At the HSE06 on r²SCAN geometries level, an O atom (neighbours Ga at 1.86 Å (which has 4 O), Ga at 1.88 Å (4 O), Zn at 1.95 Å (4 O); 2.39 Å from the defect) at an O vacancy (charge 0; the missing O was bonded to 2 In, 1 Ga and 1 Zn; nearest metals In at 1.8 Å, In at 1.9 Å, Ga at 2.2 Å, Zn at 2.5 Å and Ga at 3.6 Å) in amorphous multicomponent oxide with In, Ga and Zn cations in a mole ratio of 1:3:2 (remark: such values missed their lab check; a learned potential made the glass) shows a ¹⁷O quadrupolar coupling constant C_Q of 5.69 MHz and a η$_Q$ of 0.29.